Calculated properties

Crystal, System, Functional, Remark, In 1s XPS binding energy shift (initial-state approximation) referenced to the mean of all In sites in the defect-free film [eV]
a-InGaZnO4 cooled at a rate of 270 × 10¹² K/s, "In atom (neighbours O at 2.07, 2.08, 2.09, 2.14 and 2.26 Å; nearest metal Zn at 2.95 Å), non-defective cell, melt-quench realization 2", r2SCAN meta-GGA, not checked against measurements; a learned potential made the glass, -0.08